{"compound": "trigonal F2INa3", "space_group": "P-3m1, trigonal", "method": "DFT-PBEsol", "remark": "doubtful", "static dielectric constant": 10.2}
{"compound": "MgBe3Te4", "space_group": "P-43m", "method": "DFT (LDA)", "static dielectric constant": 8.7}